Nb₄KO₅F (P4/mmm) by r2SCAN meta-GGA → mean density of states in a window of roughly ±0.4 eV centred on EF 0.202 states/eV per atom
SnZnPb₆Se₃Te₅ (Amm2) by GGA-PBEsol → mean bond length at the Zn site for 6-fold coordination 2.950 angstrom
AlIn₂PSb₂ (P3m1) by PET-MAD-S 1.6 (machine-learned potential) → incompressibility 52 GPa
ordered W₀.₅Mo₀.₅Te₂, Sb_Mo defect in a sheet, 1 in 6 by r2SCAN+rVV10 → mean density of states in a window of roughly ±0.4 eV centred on EF 0.288 states/eV per atom